Computed values

Compound  Symmetry  Case  Functional  E_vac − EF [eV]
(1 0 0)-oriented monoclinic ZrTa5C6 surface  C2/m  d_slab = 14.4 Å  DFT-r2SCAN  4.1